crystal & case & method & Cl-In separation at the saddle point (bond formed in the reaction) [angstrom] & S-F separation at the saddle point (bond formed in the reaction) [angstrom] & sulfur-chlorine distance in the transition-state geometry, for the bond that breaks [angstrom] & ν_imag of the transition state (lower bound) [cm^-1] \\
\hline
fluorinated bixbyite In₂O₃(111) with 3.4 F/nm² & ligand transfer F* + SOCl2 → Cl* + SOFCl, which hands Cl to a top In atom (originally bonded to 3 O and 3 F), A = 1.78 nm² per surface cell & r2SCAN+rVV10 & 2.50 & 1.94 & 2.81 & 54 \\